Within PBE, GdPtHgAg [F-43m] is found to have an energy of formation of -0.5 eV per atom.
When ZnS (phase not stated) is measured, the electron mass is 0.28 m_e (at Γ). Within PBEsol, 4H-ZnS [P63mc] is found to have a mean electron mass of 0.17 electron masses.
Within PBEsol, CdSnN2 [R3m] is found to have a volume of 16 Å³ per atom.
CdZn2SSe2 [P3m1] (at 0.5 GPa) was studied in SevenNet-0 (machine-learned potential), where its volume equals 24 Å³ per atom.